HSE06 hybrid DFT predicts that Bi2RuAlO6 in C2/m has a calculated energy gap of 0.00 eV.